Calculated properties

- full-Heusler HfRh2Al: DFT (LDA) (remark: without LO-TO splitting) highest optical phonon frequency at Γ 271 cm^-1